First-principles data

hydroxylated wurtzite ZnO(0001), with 5.6 bridging OH per nm², Sn atom (in C4H13N2OSn; bonded to 2 N and O, and to 2 O of the surface) of the adsorbed product of the step O-Sn(NMe2)3* + H2O → O-Sn(NMe2)2(OH)* + HNMe2 (earlier: Sn(NMe2)4 binds at O-H and loses NMe2 as HNMe2), coverage 0.92 per nm² / r²SCAN ΔSCF on r²SCAN+rVV10 geometries (remark: not checked against measurements; the slab has an unscreened polarization field; the product may have lower forms) / core-level Sn 3d5/2 binding-energy shift (relative to Sn bonded to 4 N in gaseous Sn(NMe2)4) -2.19 eV / initial-state part of the Sn 3d5/2 shift (relative to Sn bonded to 4 N in gaseous Sn(NMe2)4) -1.26 eV / final-state (screening) part of the Sn 3d5/2 shift (relative to Sn bonded to 4 N in gaseous Sn(NMe2)4) -0.93 eV
(2×1)-reconstructed Si(100) surface with one Si–OH and one Si–H per dimer, all Si–OH on the same side of the row, Sn atom (in Cl3Sn; bonded to 3 Cl, and to Si of the surface) of reacted SnCl4 (split into Cl3Sn (on Si) and Cl (on Si)), coverage 0.85 × 10¹⁴ cm⁻² / r²SCAN ΔSCF on r²SCAN+rVV10 geometries (remark: not checked against measurements; the surface is metastable, as it has a lower form; other products may be lower; less sure, as electrons probably drifted into a level that the hole pulls down) / core-level Sn 3d5/2 binding-energy shift (relative to Sn bonded to 4 Cl in gaseous SnCl4) -3.40 eV / final-state (screening) part of the Sn 3d5/2 shift (relative to Sn bonded to 4 Cl in gaseous SnCl4) -1.96 eV
bare GaN(10-10), Sn atom (bonded to 4 N, and to N of the surface) of intact adsorbed Sn(NMe2)4, coverage 1.01 per nm² / PBEsol ΔSCF on r²SCAN+rVV10 geometries (remark: not checked against measurements) / core-level Sn 3d5/2 binding-energy shift (relative to Sn bonded to 4 N in gaseous Sn(NMe2)4) -0.04 eV
hydroxylated rutile SnO$_{2}$(110) with surface densities of 4.7 terminal and 4.7 bridging OH per nm², surface Sn atom (bonded to 5 O, and to N of the adsorbate; 1.9 Å below the adsorbate-free surface's top heavy atom) beside the adsorbed product of the step OH* + N2H4 → NHNH2* + H2O, coverage 0.78 × 10¹⁴ cm⁻² / HSE06 ΔSCF on r²SCAN+rVV10 geometries (remark: its lab check passed, but had no case like this; the product may have lower forms) / core-level Sn 3d5/2 binding-energy shift (relative to the substrate's own line) -0.07 eV